DFT results

| crystal | case | functional | remark | free-surface segregation energy from a substitutional site in bulk Mo (negative if bound) (solute left where the cleavage finds it) [eV] |
|---|---|---|---|---|
| calcium solute at the Σ3[1-10](112) symmetrical tilt grain boundary in body-centered cubic molybdenum | 1 solute atom per 0.73 nm² | r²SCAN | not checked against measurements | -3.73 |